Computed values

Crystal & Symmetry & Functional & Result \\
\hline
Al$_{3}$MoO$_{6}$ & Ia$\bar{3}$ & r²SCAN+U & density 4.66 g/cm³; energy above competing phases 81 meV/atom \\
(BF$_{3}$)(PF$_{3}$) & P2$_{1}$/c & r²SCAN+rVV10 & volume 14.0 Å³/atom \\
Cd$_{4}$BeO$_{5}$ & P2$_{1}$ & DFT (r2SCAN) & density 6.91 g/cm³; energy above competing phases 128 meV/atom; cohesive energy 3.70 eV/atom \\
PdHf$_{2}$O$_{6}$ & P321 & DFT (r2SCAN) & energy of formation -2.64 eV/atom \\
CrMn & Pm$\bar{3}$m & DFT (r2SCAN) & volume 14.1 Å³/atom \\
SrAu4S3 & R-3c & DFT (r2SCAN) & energy of formation -0.66 eV/atom \\
Sc2HfSi & I41 & DFT (r2SCAN) & largest atomic moment 0.20 μB; magnetisation 0.00 T; size of the spin polarisation at Fermi level 0.00 %; lead of parallel spins over the best other order -4 meV per magnetic atom \\
CuO & Pbam & hybrid DFT (HSE06) & mean altermagnetic splitting in HSE06 0.020 eV \\